Simulation summary

the reaction IrF6(g) + 3/2 SiHCl3(g) + 3/2 H2(g) → Ir(s) + 3/2 SiF4(g) + 9/2 HCl(g)
functional: r2SCAN+rVV10//rev-vdW-DF2
remark: this method missed its lab check, putting depositions too far uphill
reaction energy without zero-point or thermal corrections: -10.40 eV
free energy of reaction, ΔG_r, at 200 °C and a partial pressure of 1 bar for each gas: -11.69 eV
free energy of reaction, ΔG_r, at 300 °C and a partial pressure of 1 bar for each gas: -11.96 eV
free energy of reaction, ΔG_r, at 400 °C and a partial pressure of 1 bar for each gas: -12.23 eV

reaction 3 Al(N(CH3)2)3(g) + Ni(CH2CHCH2)Cp(g) → NiAl3(s) + 17/5 CpH(g) + 9 HCN(g) + 173/10 H2(g)
functional: optB88-vdW//rev-vdW-DF2
remark: this method missed its lab check, putting depositions too far uphill
reaction energy without zero-point or thermal corrections: 22.77 eV
free energy of reaction, ΔG_r, at 200 °C and a partial pressure of 1 bar for each gas: 1.65 eV
free energy of reaction, ΔG_r, at 300 °C and a partial pressure of 1 bar for each gas: -1.84 eV
free energy of reaction, ΔG_r, at 400 °C and a partial pressure of 1 bar for each gas: -5.36 eV

reaction Mo(N(CH3)2)4(g) + 8 H2O(g) → Mo(s) + 8 CO(g) + 20 H2(g) + 2 N2(g)
functional: r2SCAN+rVV10//rev-vdW-DF2
remark: this method missed its lab check, putting depositions too far uphill
reaction energy without zero-point or thermal corrections: 18.30 eV
free energy of reaction, ΔG_r, at 200 °C and a partial pressure of 1 bar for each gas: 1.05 eV
free energy of reaction, ΔG_r, at 300 °C and a partial pressure of 1 bar for each gas: -1.65 eV
free energy of reaction, ΔG_r, at 400 °C and a partial pressure of 1 bar for each gas: -4.39 eV

reaction Rh(acac)3(g) + 1/2 (CH3)3CNH2(g) → Rh(s) + 3 Hacac(g) + 1/2 CH3CCH(g) + 1/2 HCN(g), Hacac: acetylacetone (enol), acac: acetylacetonate
functional: RPBE//rev-vdW-DF2
remark: this method missed its lab check, putting depositions too far uphill
reaction energy without zero-point or thermal corrections: 1.11 eV
free energy of reaction, ΔG_r, at 200 °C and a partial pressure of 1 bar for each gas: -1.35 eV
free energy of reaction, ΔG_r, at 300 °C and a partial pressure of 1 bar for each gas: -1.80 eV
free energy of reaction, ΔG_r, at 400 °C and a partial pressure of 1 bar for each gas: -2.25 eV

the reaction 3 Mo(PF3)6(g) + 2 Si2Cl6(g) → Mo3Si(s) + 3 SiCl4(g) + 18 PF3(g)
functional: optB88-vdW//rev-vdW-DF2
remark: this method missed its lab check, putting depositions too far uphill
reaction energy without zero-point or thermal corrections: 8.33 eV
free energy of reaction, ΔG_r, at 200 °C and a partial pressure of 1 bar for each gas: -5.38 eV
free energy of reaction, ΔG_r, at 300 °C and a partial pressure of 1 bar for each gas: -7.95 eV
free energy of reaction, ΔG_r, at 400 °C and a partial pressure of 1 bar for each gas: -10.47 eV

reaction 22/5 Al3Sc(s) + ScCp2Cl(g) → 33/10 Al4C3(s) + 0.03333 Sc2C3(s) + 1/3 ScCl3(s) + 5 ScH2(s)
functional: r2SCAN+rVV10//rev-vdW-DF2
remark: this method missed its lab check, putting depositions too far uphill
reaction energy without zero-point or thermal corrections: -7.92 eV
free energy of reaction, ΔG_r, at 200 °C and a partial pressure of 1 bar for each gas: -7.25 eV
free energy of reaction, ΔG_r, at 300 °C and a partial pressure of 1 bar for each gas: -6.87 eV
free energy of reaction, ΔG_r, at 400 °C and a partial pressure of 1 bar for each gas: -6.50 eV

reaction Ru(C6H6)(chd)(g) + 24 H2O(g) → Ru(s) + 12 CO2(g) + 31 H2(g), chd: 1,3-cyclohexadiene
functional: RPBE//rev-vdW-DF2
remark: this method missed its lab check, putting depositions too far uphill
reaction energy without zero-point or thermal corrections: 8.90 eV
free energy of reaction, ΔG_r, at 200 °C and a partial pressure of 1 bar for each gas: -5.70 eV
free energy of reaction, ΔG_r, at 300 °C and a partial pressure of 1 bar for each gas: -7.61 eV
free energy of reaction, ΔG_r, at 400 °C and a partial pressure of 1 bar for each gas: -9.60 eV

reaction Ni(EtCp)2(g) + 2 SiH3CH3(g) → NiSi2(s) + 2 cyclo[C(CCH2)CHCHCHCH](g) + 6 H2(g) + 2 CH3(g)
functional: r2SCAN+rVV10//rev-vdW-DF2
remark: this method missed its lab check, putting depositions too far uphill
reaction energy without zero-point or thermal corrections: 8.94 eV
free energy of reaction, ΔG_r, at 200 °C and a partial pressure of 1 bar for each gas: 3.51 eV
free energy of reaction, ΔG_r, at 300 °C and a partial pressure of 1 bar for each gas: 2.60 eV
free energy of reaction, ΔG_r, at 400 °C and a partial pressure of 1 bar for each gas: 1.68 eV

the reaction 3 Al(CH3CH(CH2)CH3)3(g) + Sc(N(CH3)2)3(g) → Al3Sc(s) + 9/2 CH3CH(CH3)CH3(g) + 9/2 CH3C(CH2)CH3(g) + 3 CH3NCH2(g) + 3/2 H2(g)
functional: r2SCAN+rVV10//rev-vdW-DF2
remark: this method missed its lab check, putting depositions too far uphill
reaction energy without zero-point or thermal corrections: 3.01 eV
free energy of reaction, ΔG_r, at 200 °C and a partial pressure of 1 bar for each gas: -4.24 eV
free energy of reaction, ΔG_r, at 300 °C and a partial pressure of 1 bar for each gas: -5.60 eV
free energy of reaction, ΔG_r, at 400 °C and a partial pressure of 1 bar for each gas: -6.95 eV

reaction Co(CH2CHCH2)(CO)3(g) + 2 SiHCl3(g) + 1/2 H2(g) → CoSi(s) + SiCl4(g) + 3/2 C2H4(g) + 3 CO(g) + 2 HCl(g)
functional: r2SCAN+rVV10//rev-vdW-DF2
remark: this method missed its lab check, putting depositions too far uphill
reaction energy without zero-point or thermal corrections: 3.26 eV
free energy of reaction, ΔG_r, at 200 °C and a partial pressure of 1 bar for each gas: 0.48 eV
free energy of reaction, ΔG_r, at 300 °C and a partial pressure of 1 bar for each gas: -0.07 eV
free energy of reaction, ΔG_r, at 400 °C and a partial pressure of 1 bar for each gas: -0.60 eV

reaction MoBr4(g) + 4/3 Si3H8(g) → MoSi2(s) + 2 SiBr2(g) + 16/3 H2(g)
functional: r2SCAN+rVV10//rev-vdW-DF2
remark: this method missed its lab check, putting depositions too far uphill
reaction energy without zero-point or thermal corrections: -0.75 eV
free energy of reaction, ΔG_r, at 200 °C and a partial pressure of 1 bar for each gas: -3.55 eV
free energy of reaction, ΔG_r, at 300 °C and a partial pressure of 1 bar for each gas: -4.07 eV
free energy of reaction, ΔG_r, at 400 °C and a partial pressure of 1 bar for each gas: -4.59 eV

reaction 11/3 TiSi2(s) + Ti(CH3)2Cp2(g) → 22/3 SiC(s) + 14/3 TiC(s) + 8 H2(g)
functional: r2SCAN+rVV10//rev-vdW-DF2
remark: this method missed its lab check, putting depositions too far uphill
reaction energy without zero-point or thermal corrections: -6.89 eV
free energy of reaction, ΔG_r, at 200 °C and a partial pressure of 1 bar for each gas: -11.80 eV
free energy of reaction, ΔG_r, at 300 °C and a partial pressure of 1 bar for each gas: -12.46 eV
free energy of reaction, ΔG_r, at 400 °C and a partial pressure of 1 bar for each gas: -13.13 eV

the reaction 1/2 [Cu(Me-amd)]2(g) + [AlI3]2(g) + 5/2 H2(g) → CuAl2(s) + CH3CHNCH3(g) + HCN(g) + 6 HI(g), Me-amd: N,N'-dimethylacetamidinate
functional: r2SCAN+rVV10//rev-vdW-DF2
remark: this method missed its lab check, putting depositions too far uphill
reaction energy without zero-point or thermal corrections: 7.81 eV
free energy of reaction, ΔG_r, at 200 °C and a partial pressure of 1 bar for each gas: 4.39 eV
free energy of reaction, ΔG_r, at 300 °C and a partial pressure of 1 bar for each gas: 3.77 eV
free energy of reaction, ΔG_r, at 400 °C and a partial pressure of 1 bar for each gas: 3.17 eV

reaction Pt(MeCp)(CH3)3(g) + SiH2I2(g) → PtSi(s) + cyclo[C(CH2)CHCHCHCH](g) + 3/2 C2H4(g) + 2 H2(g) + 2 HI(g)
functional: RPBE//rev-vdW-DF2
remark: this method missed its lab check, putting depositions too far uphill
reaction energy without zero-point or thermal corrections: 1.27 eV
free energy of reaction, ΔG_r, at 200 °C and a partial pressure of 1 bar for each gas: -1.98 eV
free energy of reaction, ΔG_r, at 300 °C and a partial pressure of 1 bar for each gas: -2.54 eV
free energy of reaction, ΔG_r, at 400 °C and a partial pressure of 1 bar for each gas: -3.10 eV

reaction WOF4(g) + 4 SiH3CH3(g) → WSi2(s) + 2 SiF2(g) + CO(g) + 15/2 H2(g) + 3 CH3(g)
functional: RPBE//rev-vdW-DF2
remark: this method missed its lab check, putting depositions too far uphill
reaction energy without zero-point or thermal corrections: 7.92 eV
free energy of reaction, ΔG_r, at 200 °C and a partial pressure of 1 bar for each gas: 1.87 eV
free energy of reaction, ΔG_r, at 300 °C and a partial pressure of 1 bar for each gas: 0.80 eV
free energy of reaction, ΔG_r, at 400 °C and a partial pressure of 1 bar for each gas: -0.28 eV

reaction 1/2 [RhCl(PF3)2]2(g) + 3/2 [Al(CH3)2Cl]2(g) + 2 H2(g) → RhAl(s) + 2 Al(CH3)Cl2(g) + 2 PF3(g) + 4 CH4(g)
functional: RPBE//rev-vdW-DF2
remark: this method missed its lab check, putting depositions too far uphill
reaction energy without zero-point or thermal corrections: -3.41 eV
free energy of reaction, ΔG_r, at 200 °C and a partial pressure of 1 bar for each gas: -6.07 eV
free energy of reaction, ΔG_r, at 300 °C and a partial pressure of 1 bar for each gas: -6.64 eV
free energy of reaction, ΔG_r, at 400 °C and a partial pressure of 1 bar for each gas: -7.18 eV